* ordered Hf2Ge0.5Si0.5 (space group P4/mcc): PET-OMat-S (machine-learned potential) bulk modulus B 134 GPa
* MoN2Nb (space group P-31m): PBEsol bulk modulus B 355 GPa
* AuHLaP (space group P3m1): r2SCAN bulk modulus B 87 GPa
* SbH4Br (space group P4/nmm): rev-vdW-DF2 bulk modulus B 19 GPa
* CHfW (space group P31m): PBEsol bulk modulus B 262 GPa
* BeZnTeSe (space group Pmc21): PBEsol bulk modulus B 62 GPa
* Co2RhSc3 (space group P4/mmm): MACE-MPA-0 (machine-learned potential) bulk modulus B 127 GPa
* Cu3PtY4 (space group Pmm2): MACE-MPA-0 (machine-learned potential) bulk modulus B 67 GPa
* Cs4HITe (space group I4mm): r2SCAN bulk modulus B 11 GPa
* Rh5Ru7 (space group P-6m2): PET-OMat-S (machine-learned potential) bulk modulus B 274 GPa
* N2OTaY (space group Ima2): MACE-MPA-0+D3(BJ) (machine-learned potential) bulk modulus B 229 GPa
* AuBr2K2Rb (space group Imm2): MACE-MPA-0 (machine-learned potential) bulk modulus B 13 GPa
* Ga2HfIr4Ti (space group Cmmm): HSE06 bulk modulus B 249 GPa
* Ge2O8TaY (space group I-4m2): PBEsol bulk modulus B 200 GPa
* InNi2Y (space group P63/mmc): PBEsol bulk modulus B 107 GPa
* AgBaBiSSe2 (space group Cmcm): PET-OMAD-S+D3(BJ) (machine-learned potential) bulk modulus B 56 GPa
* Sc4Bi2O (space group I4/mmm): r2SCAN (remark: doubtful: it relaxed to a cell whose proportions differ from the given one's by over 8%) bulk modulus B 80 GPa
* Co2Cu3Ni4Pt (space group C2): EAM (force field) bulk modulus B 174 GPa
* Zr2MnRh (space group P4/mmm): MACE-MPA-0 (machine-learned potential) bulk modulus B 136 GPa
* B3CCo2Gd2 (space group P1): PET-OMat-S (machine-learned potential) bulk modulus B 140 GPa
* STe (space group C2): r2SCAN+D3(BJ) bulk modulus B 20 GPa
* Al2Cu5 (space group R-3m): PBEsol bulk modulus B 138 GPa
* SrTiNiAs2 (space group I-4m2): PBEsol bulk modulus B 72 GPa
* AgAl2Li3Se8Sr2 (space group P2): SevenNet-0 (machine-learned potential) (remark: doubtful) bulk modulus B 29 GPa